Relaxed structures from a DFT study of AlI3 adsorbed on Al/Ni-terminated NiAl(110) precovered with 3.0 Me-amd per nm²

They can include metastable forms and reference structures, such as a clean host or a free molecule. Learned potentials proposed many of the starting structures, and made any amorphous part.

A slab (Al57C20H45I3N10Ni56), relaxed in rev-vdW-DF2 with the first 56 atoms held:
191
Lattice="14.112 0 0 -4.704 11.6418 0 0 0 27.5" pbc="T T F"
Ni 0 0 6
Ni 7.056 0 6
Al 4.704 0.832 6
Al 11.76 0.832 6
Ni 2.352 1.663 6
Ni 9.408 1.663 6
Al 0 2.495 6
Al 7.056 2.495 6
Ni 4.704 3.326 6
Ni 11.76 3.326 6
Al 2.352 4.158 6
Al 9.408 4.158 6
Ni 0 4.989 6
Ni 7.056 4.989 6
Al -2.352 5.821 6
Al 4.704 5.821 6
Ni 2.352 6.652 6
Ni 9.408 6.652 6
Al 0 7.484 6
Al 7.056 7.484 6
Ni -2.352 8.316 6
Ni 4.704 8.316 6
Al 2.352 9.147 6
Al 9.408 9.147 6
Ni 0 9.979 6
Ni 7.056 9.979 6
Al -2.352 10.81 6
Al 4.704 10.81 6
Ni 3.528 0 8.037
Ni 10.584 0 8.037
Al 1.176 0.832 8.037
Al 8.232 0.832 8.037
Ni 5.88 1.663 8.037
Ni 12.936 1.663 8.037
Al 3.528 2.495 8.037
Al 10.584 2.495 8.037
Ni 1.176 3.326 8.037
Ni 8.232 3.326 8.037
Al -1.176 4.158 8.037
Al 5.88 4.158 8.037
Ni 3.528 4.989 8.037
Ni 10.584 4.989 8.037
Al 1.176 5.821 8.037
Al 8.232 5.821 8.037
Ni -1.176 6.652 8.037
Ni 5.88 6.652 8.037
Al 3.528 7.484 8.037
Al 10.584 7.484 8.037
Ni 1.176 8.316 8.037
Ni 8.232 8.316 8.037
Al -1.176 9.147 8.037
Al 5.88 9.147 8.037
Ni -3.528 9.979 8.037
Ni 3.528 9.979 8.037
Al 1.176 10.81 8.037
Al 8.232 10.81 8.037
Ni 7.009 0.003 9.998
Al 4.682 0.842 10.017
Al 11.767 0.824 10.023
Al -0.016 2.476 10.037
Al 7.067 2.527 10.011
Ni 4.687 3.346 10.049
Al 2.337 4.145 10.042
Al 4.737 5.869 10.025
Ni 2.346 6.633 10.018
Al 0 7.493 10.04
Ni -2.355 8.304 10.024
Al 9.384 9.13 10.043
Al 2.366 9.15 9.977
Al 4.69 10.827 9.987
Ni 2.331 1.636 10.121
Ni 9.436 1.718 10.081
Al 9.438 4.17 10.148
Ni -0.022 4.979 10.127
Ni 7.068 5.026 10.107
Al 11.718 5.776 10.089
Ni 9.412 6.653 10.054
Al 7.071 7.5 10.051
Ni 4.765 8.347 10.058
Ni 0.003 9.984 10.117
Ni 7.069 9.98 10.14
Al -2.379 10.786 10.07
Ni 9.4 11.615 10.057
Ni 11.767 3.317 10.197
Ni 3.542 0.014 11.884
Ni 12.944 1.571 11.94
Ni 5.842 1.701 11.865
Ni 1.168 3.264 11.891
Ni 3.536 5.043 11.868
Ni -1.193 6.678 11.885
Ni 1.26 8.374 11.86
Ni 3.481 9.993 11.863
Ni 5.847 11.626 11.854
Al 8.202 0.796 12.005
Ni 8.124 3.313 12
Al 3.566 7.494 12.042
Ni 8.223 8.296 12.02
Ni -3.633 9.936 11.957
Al 5.806 4.234 12.102
Al 8.279 5.828 12.139
Ni 5.938 6.736 12.069
Al 10.602 7.505 12.12
Al 1.2 5.881 12.226
Al 10.575 2.403 12.327
Al 3.513 2.524 12.284
Ni 10.682 4.909 12.261
Al -1.122 9.181 12.305
Al 5.8 9.215 12.327
Al 1.191 10.883 12.33
Al 1.183 0.766 12.378
Al -1.07 4.168 12.355
Al 8.112 10.776 12.576
H 9.829 0.368 14.24
N 1.998 0.58 14.219
N 10.267 2.394 14.233
N 3.163 2.578 14.217
N -0.272 4.022 14.185
N 10.706 4.643 14.243
N 1.123 5.858 14.184
H -1.195 7.204 14.198
N -0.447 9.11 14.206
H 12.812 2.216 14.272
H 3.864 4.547 14.253
Al 6.453 7.304 14.341
H 1.843 7.803 14.294
N 0.986 10.911 14.284
H 6.866 0.978 14.361
I 7.25 3.839 14.441
H 3.741 8.485 14.381
N 5.7 9.234 14.422
H -3.529 10.285 14.366
H 11.011 6.671 14.543
H 3.827 10.23 14.616
N 7.512 10.706 14.583
H 13.797 0.376 14.854
C 9.823 1.215 14.943
C 2.655 1.548 14.884
C -0.707 2.861 14.939
C 10.392 3.539 14.912
C 0.506 4.896 14.852
C 1.879 6.878 14.892
C -1.082 8.024 14.921
C 4.296 9.272 14.896
C 0.281 9.98 14.917
C -2.881 10.963 14.947
C 3.66 3.727 14.964
C 11.215 5.729 15.049
H 2.931 6.58 15.027
C 6.329 0.32 15.056
H -1.92 10.464 15.073
H -1.81 5.62 15.176
C 6.531 10.068 15.167
H 8.799 1.329 15.338
H 0.153 2.271 15.289
H -2.089 8.302 15.287
H 4.604 3.51 15.484
C 8.344 11.51 15.463
H 5.6 0.961 15.584
H 2.936 4.1 15.697
H 10.488 0.974 15.784
H 12.783 3.124 15.81
H -0.494 7.645 15.768
I 8.665 7.734 15.763
H 2.352 11.573 15.791
H 1.47 7.11 15.885
H -3.329 11.102 15.938
H 12.461 0.635 15.993
H 10.754 5.793 16.04
H 4.207 9.087 15.974
H 8.848 10.873 16.205
C 2.819 1.439 16.384
C 10.184 3.575 16.414
C 0.636 4.764 16.354
C 0.318 9.891 16.427
H 3.354 0.514 16.64
H 0.833 3.723 16.638
I 5.241 6.355 16.593
C 6.254 10.163 16.648
H 9.547 4.426 16.691
H 1.108 9.191 16.75
H 3.374 2.282 16.804
H 9.697 2.666 16.776
H -0.31 5.051 16.844
H 1.441 5.38 16.764
H -0.633 9.532 16.84
H 1.839 1.378 16.887
H 0.546 10.861 16.88
H 5.429 10.862 16.86
H 11.138 3.684 16.958
H 5.96 9.174 17.026
H 7.131 10.488 17.212

A slab (Al57C20H45I3N10Ni56), relaxed in rev-vdW-DF2 with the first 56 atoms held:
191
Lattice="14.112 0 0 -4.704 11.6418 0 0 0 27.5" pbc="T T F"
Ni 0 0 6
Ni 7.056 0 6
Al 4.704 0.832 6
Al 11.76 0.832 6
Ni 2.352 1.663 6
Ni 9.408 1.663 6
Al 0 2.495 6
Al 7.056 2.495 6
Ni 4.704 3.326 6
Ni 11.76 3.326 6
Al 2.352 4.158 6
Al 9.408 4.158 6
Ni 0 4.989 6
Ni 7.056 4.989 6
Al -2.352 5.821 6
Al 4.704 5.821 6
Ni 2.352 6.652 6
Ni 9.408 6.652 6
Al 0 7.484 6
Al 7.056 7.484 6
Ni -2.352 8.316 6
Ni 4.704 8.316 6
Al 2.352 9.147 6
Al 9.408 9.147 6
Ni 0 9.979 6
Ni 7.056 9.979 6
Al -2.352 10.81 6
Al 4.704 10.81 6
Ni 3.528 0 8.037
Ni 10.584 0 8.037
Al 1.176 0.832 8.037
Al 8.232 0.832 8.037
Ni 5.88 1.663 8.037
Ni 12.936 1.663 8.037
Al 3.528 2.495 8.037
Al 10.584 2.495 8.037
Ni 1.176 3.326 8.037
Ni 8.232 3.326 8.037
Al -1.176 4.158 8.037
Al 5.88 4.158 8.037
Ni 3.528 4.989 8.037
Ni 10.584 4.989 8.037
Al 1.176 5.821 8.037
Al 8.232 5.821 8.037
Ni -1.176 6.652 8.037
Ni 5.88 6.652 8.037
Al 3.528 7.484 8.037
Al 10.584 7.484 8.037
Ni 1.176 8.316 8.037
Ni 8.232 8.316 8.037
Al -1.176 9.147 8.037
Al 5.88 9.147 8.037
Ni -3.528 9.979 8.037
Ni 3.528 9.979 8.037
Al 1.176 10.81 8.037
Al 8.232 10.81 8.037
Ni 2.379 1.709 10.021
Al 9.398 4.158 10.001
Ni 0.058 5.022 10.049
Ni 7.02 4.982 10.04
Al -2.341 5.833 10.007
Al 7.042 7.469 10.05
Ni 4.695 8.291 10.037
Al 2.308 9.119 10.045
Al 9.414 9.151 10.034
Al -2.351 10.836 9.993
Al 4.738 10.832 10.046
Ni 2.361 11.627 9.994
Ni 14.067 0.019 10.07
Al 4.729 0.866 10.079
Ni 9.437 1.68 10.081
Al -0.033 2.489 10.05
Al 6.996 2.466 10.08
Ni 11.713 3.279 10.075
Al 2.394 4.189 10.063
Al 4.695 5.81 10.056
Ni 2.339 6.639 10.127
Ni 9.426 6.683 10.054
Al 0.027 7.502 10.084
Ni -2.333 8.335 10.137
Ni -0.037 9.955 10.075
Ni 7.082 9.984 10.144
Al 11.745 0.823 10.178
Ni 4.657 3.311 10.19
Ni 8.265 3.318 11.898
Ni 1.206 3.361 11.881
Ni 10.599 4.998 11.88
Ni -1.197 6.643 11.903
Ni 8.315 8.274 11.93
Ni -3.501 10.03 11.873
Ni 3.474 10.013 11.883
Ni -1.2 11.633 11.898
Al 1.233 0.858 12.024
Al 8.198 0.851 12.017
Al -1.187 4.196 11.991
Al 8.283 5.736 12.046
Al 1.152 10.838 12.02
Ni 12.929 1.774 12.139
Al 5.949 4.099 12.137
Ni 3.573 5.069 12.118
Ni 5.806 6.583 12.08
Al 3.484 7.557 12.117
Ni 1.134 8.334 12.142
Al 5.79 9.149 12.054
Ni 5.853 11.542 12.174
Ni 5.744 1.66 12.27
Al 8.288 10.827 12.271
Al 10.548 2.52 12.377
Al 1.183 5.774 12.383
Al 10.631 7.462 12.396
Al -1.245 9.183 12.432
Al 3.443 2.581 12.551
N 12.924 1.958 14.112
Al 4.672 5.708 14.145
I 7.1 7.67 14.127
N 1.097 8.255 14.117
N 5.952 11.104 14.131
N 0.444 6.062 14.172
H -3.926 10.12 14.248
N 8.215 10.712 14.196
H 3.892 11.002 14.181
H 7.724 1.27 14.339
N 5.668 1.487 14.259
H 0.813 2.5 14.287
N 10.736 2.639 14.296
H -0.283 4.12 14.266
H 0.525 0.776 14.434
H 9.864 5.65 14.411
N 10.973 7.412 14.36
N -1.733 9.253 14.368
H 1.063 10.323 14.411
H -0.953 11.188 14.353
N 3.59 2.476 14.486
H 8.804 3.395 14.451
H 2.662 9.56 14.499
C 0.115 1.761 14.705
C 0.673 7.222 14.82
C 1.608 9.434 14.772
C 7.049 10.85 14.833
C 11.899 2.318 14.878
H 2.155 3.94 14.851
C -0.23 5.007 14.908
C 9.337 10.202 14.942
C 4.718 11.024 14.895
C 6.86 1.098 14.991
C 4.639 1.829 15.022
C -2.469 8.352 15.031
C 9.617 3.068 15.117
C 10.303 6.366 15.122
C -1.374 10.476 15.081
H -1.267 5.28 15.165
H 6.868 0.046 15.308
H 9.13 9.196 15.347
C 2.78 3.246 15.427
H 4.658 10.102 15.498
H -2.25 10.967 15.538
H 9.288 0.25 15.564
H 0.139 1.847 15.802
H 9.219 2.26 15.752
H 9.865 3.913 15.777
I 6.433 4.532 15.815
H 0.302 4.712 15.83
H 11.002 5.798 15.76
H 9.49 6.751 15.764
H 9.637 10.853 15.783
H 7.012 1.731 15.879
H 1.548 9.411 15.87
H -0.626 10.307 15.872
H 2.127 2.624 16.062
H 3.416 3.849 16.099
I 3.897 7.235 16.157
C 0.399 7.251 16.302
C 6.971 10.649 16.331
C 11.997 2.417 16.386
C 4.604 1.48 16.496
H -0.604 6.855 16.494
C -2.612 8.433 16.537
H 6.654 9.619 16.566
H 5.221 0.601 16.715
H 12.278 3.438 16.693
H 0.46 8.252 16.737
H 3.572 1.264 16.805
H 12.731 1.727 16.812
H 11.029 2.197 16.849
H 1.115 6.607 16.833
H -3.582 8.875 16.811
H 7.939 10.819 16.814
H 6.237 11.322 16.788
H -2.593 7.434 16.989
H -1.824 9.034 16.999
H 4.972 2.315 17.112

A slab (Al57C20H45I3N10Ni56), relaxed in rev-vdW-DF2 with the first 56 atoms held:
191
Lattice="14.112 0 0 -4.704 11.6418 0 0 0 27.5" pbc="T T F"
Ni 0 0 6
Ni 7.056 0 6
Al 4.704 0.832 6
Al 11.76 0.832 6
Ni 2.352 1.663 6
Ni 9.408 1.663 6
Al 0 2.495 6
Al 7.056 2.495 6
Ni 4.704 3.326 6
Ni 11.76 3.326 6
Al 2.352 4.158 6
Al 9.408 4.158 6
Ni 0 4.989 6
Ni 7.056 4.989 6
Al -2.352 5.821 6
Al 4.704 5.821 6
Ni 2.352 6.652 6
Ni 9.408 6.652 6
Al 0 7.484 6
Al 7.056 7.484 6
Ni -2.352 8.316 6
Ni 4.704 8.316 6
Al 2.352 9.147 6
Al 9.408 9.147 6
Ni 0 9.979 6
Ni 7.056 9.979 6
Al -2.352 10.81 6
Al 4.704 10.81 6
Ni 3.528 0 8.037
Ni 10.584 0 8.037
Al 1.176 0.832 8.037
Al 8.232 0.832 8.037
Ni 5.88 1.663 8.037
Ni 12.936 1.663 8.037
Al 3.528 2.495 8.037
Al 10.584 2.495 8.037
Ni 1.176 3.326 8.037
Ni 8.232 3.326 8.037
Al -1.176 4.158 8.037
Al 5.88 4.158 8.037
Ni 3.528 4.989 8.037
Ni 10.584 4.989 8.037
Al 1.176 5.821 8.037
Al 8.232 5.821 8.037
Ni -1.176 6.652 8.037
Ni 5.88 6.652 8.037
Al 3.528 7.484 8.037
Al 10.584 7.484 8.037
Ni 1.176 8.316 8.037
Ni 8.232 8.316 8.037
Al -1.176 9.147 8.037
Al 5.88 9.147 8.037
Ni -3.528 9.979 8.037
Ni 3.528 9.979 8.037
Al 1.176 10.81 8.037
Al 8.232 10.81 8.037
Ni 7.086 0.053 10.044
Al 7.061 2.484 10.02
Ni 11.748 3.306 10.04
Al 9.413 4.134 10.033
Al 2.387 4.186 10.019
Ni 7.095 4.994 10.017
Al 7.049 7.478 9.979
Ni 4.673 8.271 10
Al 2.349 9.148 9.979
Ni 7.076 9.995 9.996
Al -2.319 10.822 10.049
Al 4.698 10.798 9.99
Al 4.699 0.812 10.065
Al 11.782 0.851 10.072
Ni 2.306 1.641 10.079
Ni 9.41 1.65 10.139
Al -0.017 2.498 10.052
Ni 4.736 3.305 10.056
Ni 0.032 5.023 10.074
Al -2.331 5.837 10.084
Al 4.692 5.798 10.052
Ni 9.397 6.631 10.143
Al 9.413 9.124 10.054
Ni -0.025 9.949 10.099
Ni 9.409 11.634 10.107
Ni 2.351 6.65 10.209
Al -0.037 7.457 10.153
Ni -2.353 8.305 10.168
Ni 8.239 3.27 11.916
Ni 1.212 3.443 11.884
Ni 10.546 4.924 11.917
Ni 5.938 6.641 11.878
Ni 8.124 8.268 11.878
Ni 1.298 8.384 11.896
Ni 3.532 9.948 11.863
Ni -3.469 9.986 11.902
Ni 5.836 11.599 11.852
Ni 5.95 1.647 12.046
Ni 12.921 1.713 12.025
Al 3.521 2.489 12.002
Al -1.203 4.178 12.05
Ni 3.594 4.921 12.011
Al 5.84 9.125 12.009
Al 1.249 10.856 12.008
Ni 3.477 0.041 12.102
Al 5.954 4.147 12.057
Al 1.103 0.808 12.208
Ni -1.34 6.641 12.233
Al 8.17 10.735 12.17
Al 10.443 7.488 12.328
Al -1.065 9.175 12.308
Al 8.257 0.778 12.446
Al 10.553 2.466 12.441
Al 8.221 5.733 12.355
Al 3.606 7.501 12.378
Al 1.233 5.922 12.45
N -0.074 1.239 13.885
H 0.975 3.056 13.883
N -0.306 8.867 14.125
H -3.349 9.586 14.129
N 8.028 10.999 14.128
N -1.547 6.94 14.22
N 9.666 7.805 14.171
H 3.321 10.196 14.198
H 1.002 10.508 14.232
N 8.799 0.482 14.331
Al 5.373 1.704 14.266
N 8.388 5.882 14.304
N 3.592 7.351 14.345
N 10.363 2.186 14.402
H 11.072 5.502 14.353
N 1.568 6.191 14.429
H 5.578 7.97 14.353
H 7.671 3.936 14.511
C 0.456 2.396 14.608
H 11.859 3.587 14.579
I 4.065 4.094 14.59
H -0.023 4.893 14.62
H 7.432 9.045 14.605
H 6.139 10.253 14.569
C 13.416 0.326 14.696
C 0.736 9.612 14.812
I 3.142 0.252 14.904
C 8.918 6.948 14.892
C -0.901 7.907 14.852
C 10.246 8.946 14.87
H 1.651 9.008 14.898
C 7.183 10.082 14.874
C 9.635 1.256 15.024
C -2.353 6.037 15.021
C 2.605 6.779 15.042
C 3.59 10.923 14.984
H -0.354 2.973 15.066
C 7.818 4.83 15.136
C 4.813 7.665 15.079
C 11.159 3.061 15.233
C 0.742 5.333 15.263
H 1.2 2.13 15.373
H 9.499 9.573 15.368
H -1.734 5.294 15.545
H 6.839 5.101 15.566
H 5.206 6.771 15.597
H -3.13 8.638 15.626
H 4.351 10.448 15.618
H 2.706 11.132 15.608
H 1.34 4.518 15.709
H 10.545 3.817 15.756
H 11.167 6.555 15.788
H 4.685 8.468 15.823
H 0.44 9.985 15.804
H 11.743 2.52 15.993
H 8.486 4.543 15.966
H 7.243 10.194 15.965
H 0.225 5.858 16.076
C 13.618 0.435 16.186
H 0.587 0.376 16.395
C 8.664 7.156 16.368
C -0.833 8.008 16.363
C 9.796 1.082 16.519
H 13.275 1.399 16.586
C 2.712 6.796 16.553
H 7.591 7.04 16.585
H 0.21 7.957 16.705
H 8.993 8.136 16.726
H -1.218 8.988 16.689
H 8.418 11.281 16.747
H 10.789 0.669 16.761
I 6.244 1.841 16.765
H 9.028 0.433 16.943
H 3.538 6.151 16.892
H -1.397 7.222 16.872
H 2.935 7.817 16.898
H 9.711 2.054 17.023
H 9.187 6.387 16.96
H 1.804 6.452 17.053

A slab (Al57C20H45I3N10Ni56), relaxed in rev-vdW-DF2 with the first 56 atoms held:
191
Lattice="14.112 0 0 -4.704 11.6418 0 0 0 27.5" pbc="T T F"
Ni 0 0 6
Ni 7.056 0 6
Al 4.704 0.832 6
Al 11.76 0.832 6
Ni 2.352 1.663 6
Ni 9.408 1.663 6
Al 0 2.495 6
Al 7.056 2.495 6
Ni 4.704 3.326 6
Ni 11.76 3.326 6
Al 2.352 4.158 6
Al 9.408 4.158 6
Ni 0 4.989 6
Ni 7.056 4.989 6
Al -2.352 5.821 6
Al 4.704 5.821 6
Ni 2.352 6.652 6
Ni 9.408 6.652 6
Al 0 7.484 6
Al 7.056 7.484 6
Ni -2.352 8.316 6
Ni 4.704 8.316 6
Al 2.352 9.147 6
Al 9.408 9.147 6
Ni 0 9.979 6
Ni 7.056 9.979 6
Al -2.352 10.81 6
Al 4.704 10.81 6
Ni 3.528 0 8.037
Ni 10.584 0 8.037
Al 1.176 0.832 8.037
Al 8.232 0.832 8.037
Ni 5.88 1.663 8.037
Ni 12.936 1.663 8.037
Al 3.528 2.495 8.037
Al 10.584 2.495 8.037
Ni 1.176 3.326 8.037
Ni 8.232 3.326 8.037
Al -1.176 4.158 8.037
Al 5.88 4.158 8.037
Ni 3.528 4.989 8.037
Ni 10.584 4.989 8.037
Al 1.176 5.821 8.037
Al 8.232 5.821 8.037
Ni -1.176 6.652 8.037
Ni 5.88 6.652 8.037
Al 3.528 7.484 8.037
Al 10.584 7.484 8.037
Ni 1.176 8.316 8.037
Ni 8.232 8.316 8.037
Al -1.176 9.147 8.037
Al 5.88 9.147 8.037
Ni -3.528 9.979 8.037
Ni 3.528 9.979 8.037
Al 1.176 10.81 8.037
Al 8.232 10.81 8.037
Al 4.713 0.843 10.021
Al 11.765 0.815 10.007
Ni 9.399 1.627 10.035
Ni 2.376 1.688 10.012
Al -0.003 2.486 10.035
Al 7.056 2.484 10.04
Al 9.403 4.137 9.996
Al 2.359 4.172 10.032
Ni 7.045 4.948 10.015
Al 4.704 5.821 10.025
Ni 2.367 6.691 10.011
Al 7.046 7.451 10.013
Al 2.365 9.157 10.008
Ni 7.047 9.936 10.037
Ni 0.023 10.006 10.011
Al 4.712 10.796 10.045
Ni -4.69 11.611 10.034
Ni 4.699 3.342 10.148
Ni 11.777 3.325 10.079
Ni -0.025 4.992 10.105
Al -2.327 5.824 10.143
Ni 9.432 6.651 10.079
Al -0.015 7.477 10.085
Ni 4.713 8.297 10.148
Al 9.446 9.146 10.117
Al -2.371 10.786 10.082
Ni 2.356 11.638 10.128
Ni -2.367 8.282 10.184
Ni 3.565 0.089 11.904
Ni 12.924 1.596 11.921
Ni 5.874 1.669 11.902
Ni 8.248 3.29 11.915
Ni 1.176 3.359 11.901
Ni 10.476 4.899 11.92
Ni 3.557 5.041 11.914
Ni 5.866 6.596 11.92
Ni 8.127 8.258 11.896
Ni 1.264 8.4 11.912
Ni 3.515 9.959 11.898
Ni 5.91 11.616 11.914
Al 1.192 0.888 12.049
Al 10.569 2.442 12.109
Al 8.173 5.777 12.101
Al 1.253 5.858 12.087
Al -1.096 9.229 12.055
Al 8.224 10.781 12.088
Ni -1.096 6.658 12.176
Ni -3.483 9.973 12.214
Al -1.198 4.111 12.318
Al 10.551 7.431 12.323
Al 8.246 0.806 12.396
Al 3.518 2.545 12.43
Al 5.892 4.133 12.427
Al 5.852 9.131 12.427
Al 1.188 10.85 12.444
Al 3.542 7.497 12.488
N -0.807 6.489 14.146
N 10.284 7.573 14.239
N -3.571 9.874 14.2
N 8.164 0.45 14.339
H 12.748 2.138 14.344
N -1.183 4.213 14.251
H 0.339 8.241 14.287
H 1.841 0.188 14.392
H 10.25 0.595 14.401
H 1.514 2.721 14.357
N 3.582 3.013 14.361
N 5.797 3.71 14.357
H 7.88 3.856 14.436
H 10.272 5.486 14.358
N 3.801 7.631 14.44
N 5.767 8.891 14.383
H 7.749 9.556 14.405
H -0.749 10.809 14.417
N 1.275 11.304 14.366
H 2.137 6.372 14.61
C -0.478 7.735 14.831
H -1.346 8.419 14.832
C -0.96 5.383 14.873
C 10.308 8.753 14.88
C 7.069 0.084 15.017
C 12.76 2.996 15.038
C 4.676 3.407 15.024
C 10.055 6.352 15.006
C -3.451 11.107 14.975
C 9.397 0.658 15.097
C 2.313 2.935 15.086
C 7.023 3.898 15.128
C 4.808 8.252 15.065
C 6.951 9.319 15.126
C 0.038 11.117 15.123
H -4.436 11.57 15.181
H 9.002 6.258 15.333
C 2.837 6.914 15.266
H 4.395 0.414 15.59
H 9.429 1.655 15.577
H 11.803 2.985 15.594
H 2.051 3.89 15.574
H 7.048 4.88 15.637
H 6.776 10.224 15.737
H 2.308 2.133 15.847
H -0.528 2.832 15.755
H 7.336 8.519 15.778
H 7.166 3.108 15.884
H 3.319 6.17 15.925
H 10.704 6.283 15.893
H -0.146 7.6 15.87
H 2.235 7.592 15.902
H 0.127 10.341 15.902
H -2.921 10.963 15.932
H 4.84 11.529 15.871
C -0.873 5.41 16.384
C 10.084 8.796 16.376
C 7.082 0.118 16.526
C 4.675 3.511 16.531
C 4.863 8.207 16.573
H 0.174 5.327 16.723
H 9.506 7.933 16.722
H 9.548 9.704 16.676
H -1.424 4.572 16.825
H -1.277 6.334 16.81
H 6.079 0.247 16.946
H 7.73 0.913 16.915
H 5.202 4.416 16.864
H 5.246 7.234 16.928
H -3.065 8.786 16.916
H 2.768 10.805 16.923
H 5.208 2.652 16.973
H 3.667 3.528 16.952
H 3.856 8.318 17.001
H 5.492 8.994 16.997
I -0.591 9.111 18.881
Al 1.81 8.311 19.044
I 2.208 5.819 19.24
I 3.451 9.853 20.178

A slab (Al57C20H45I3N10Ni56), relaxed in rev-vdW-DF2 with the first 56 atoms held:
191
Lattice="14.112 0 0 -4.704 11.6418 0 0 0 25" pbc="T T F"
Ni 0 0 6
Ni 7.056 0 6
Al 4.704 0.832 6
Al 11.76 0.832 6
Ni 2.352 1.663 6
Ni 9.408 1.663 6
Al 0 2.495 6
Al 7.056 2.495 6
Ni 4.704 3.326 6
Ni 11.76 3.326 6
Al 2.352 4.158 6
Al 9.408 4.158 6
Ni 0 4.989 6
Ni 7.056 4.989 6
Al -2.352 5.821 6
Al 4.704 5.821 6
Ni 2.352 6.652 6
Ni 9.408 6.652 6
Al 0 7.484 6
Al 7.056 7.484 6
Ni -2.352 8.316 6
Ni 4.704 8.316 6
Al 2.352 9.147 6
Al 9.408 9.147 6
Ni 0 9.979 6
Ni 7.056 9.979 6
Al -2.352 10.81 6
Al 4.704 10.81 6
Ni 3.528 0 8.037
Ni 10.584 0 8.037
Al 1.176 0.832 8.037
Al 8.232 0.832 8.037
Ni 5.88 1.663 8.037
Ni 12.936 1.663 8.037
Al 3.528 2.495 8.037
Al 10.584 2.495 8.037
Ni 1.176 3.326 8.037
Ni 8.232 3.326 8.037
Al -1.176 4.158 8.037
Al 5.88 4.158 8.037
Ni 3.528 4.989 8.037
Ni 10.584 4.989 8.037
Al 1.176 5.821 8.037
Al 8.232 5.821 8.037
Ni -1.176 6.652 8.037
Ni 5.88 6.652 8.037
Al 3.528 7.484 8.037
Al 10.584 7.484 8.037
Ni 1.176 8.316 8.037
Ni 8.232 8.316 8.037
Al -1.176 9.147 8.037
Al 5.88 9.147 8.037
Ni -3.528 9.979 8.037
Ni 3.528 9.979 8.037
Al 1.176 10.81 8.037
Al 8.232 10.81 8.037
Ni 0.027 -0.001 10.037
Ni 7.083 0.035 10.034
Ni 2.359 1.633 10.018
Al -0.001 2.486 10.023
Al 7.076 2.511 10.031
Ni 11.776 3.313 10.035
Al 9.418 4.163 10.004
Ni 0 4.952 10.009
Al -2.344 5.809 10.038
Al -0.018 7.458 10.016
Al 7.031 7.464 10.017
Al 2.338 9.149 9.999
Al 9.464 9.179 10.04
Al 4.675 0.791 10.062
Al 11.742 0.824 10.095
Ni 9.417 1.647 10.104
Ni 4.723 3.352 10.073
Al 2.375 4.166 10.084
Ni 7.01 4.975 10.074
Ni 2.384 6.645 10.063
Ni 9.449 6.686 10.06
Ni 4.696 8.311 10.121
Ni -0.066 9.95 10.094
Ni 7.036 9.965 10.06
Al 4.734 10.844 10.092
Al 4.689 5.81 10.169
Ni -2.356 8.321 10.216
Al -2.35 10.79 10.177
Ni 8.251 8.324 11.818
Ni 5.895 1.704 11.876
Ni 1.124 3.295 11.944
Ni 8.286 3.324 11.921
Ni 10.6 4.951 11.926
Ni -1.177 6.616 11.936
Ni 1.16 8.295 11.873
Ni 3.482 9.965 11.869
Ni 12.985 1.686 11.974
Al 3.514 2.48 12.021
Al 8.277 5.776 12.041
Ni 5.957 6.699 12.029
Al 1.201 10.803 12.033
Al 8.22 10.829 12.027
Al 1.187 0.86 12.087
Al 1.125 5.818 12.068
Ni 3.565 0.001 12.218
Ni 10.587 0.021 12.216
Al 10.62 2.527 12.153
Ni 3.511 4.91 12.206
Al 3.468 7.482 12.242
Al 5.856 9.167 12.198
Ni -3.619 9.956 12.199
Al 8.194 0.859 12.336
Al -1.176 4.153 12.273
Al 10.595 7.423 12.338
Al 5.947 4.155 12.393
Al -1.134 9.111 12.389
N 5.951 7.969 13.883
H 8.038 8.203 13.852
N 10.46 0.03 14.197
N 8.209 0.484 14.234
N 3.548 4.634 14.179
N 3.674 7.828 14.166
N -3.878 9.858 14.179
N -0.928 11.577 14.188
H 0.459 0.294 14.347
H 6.228 1.072 14.334
H 4.32 1.957 14.311
H 1.656 3.726 14.345
N 5.825 4.267 14.329
H 10.519 5.46 14.338
N 10.412 7.546 14.253
H 1.626 8.061 14.29
N -0.87 9.269 14.306
H -0.756 7.184 14.449
H 7.843 3.726 14.468
H 12.362 0.825 14.558
C 7.243 7.939 14.572
H 7.567 10.698 14.645
H 1.65 5.459 14.674
C 4.867 7.895 14.711
C 2.24 4.537 14.82
C 9.328 0.135 14.884
C 3.748 1.213 14.89
C 4.634 4.453 14.927
C 10.265 8.725 14.88
C -0.838 10.465 14.916
C 7.026 11.627 14.895
C 6.953 0.529 14.959
H 2.714 1.591 14.997
C 10.414 6.313 15.029
H 7.478 6.934 14.959
C 2.484 8.032 14.978
C -3.983 11.075 14.98
C 7.018 4.025 15.137
C -0.77 8.062 15.117
H 1.835 11.162 15.141
H 7.296 8.668 15.396
H 2.51 8.997 15.512
H -3.041 11.32 15.485
H 9.481 6.159 15.598
H 7.354 4.922 15.689
H 11.258 6.259 15.738
H 2.322 7.222 15.707
H 0.138 8.034 15.732
H -1.621 7.942 15.8
H 9.355 11.012 15.757
H 7.033 1.055 15.924
H 4.2 1.179 15.893
H 6.876 3.214 15.869
H 2.282 4.325 15.897
H 11.647 0.064 15.99
C 5.059 7.911 16.203
C 4.552 4.416 16.441
C 10.125 8.767 16.389
C -0.683 10.539 16.426
C 4.516 11.465 16.359
H 5.76 7.117 16.5
H 5.498 8.862 16.54
H 3.696 10.749 16.518
Al -0.965 3.759 16.688
H 4.118 7.757 16.738
H 9.109 9.085 16.679
H 0.295 10.965 16.698
H 4.257 3.417 16.8
H 3.814 5.129 16.827
H -3.299 9.501 16.831
H 5.431 11.037 16.774
H 8.988 0.724 16.945
I 10.646 3.258 16.921
H 5.52 4.653 16.894
H 10.318 7.796 16.853
H -0.756 9.555 16.895
H -1.448 11.185 16.879
I 0.542 1.875 17.562
I -0.255 5.891 17.939
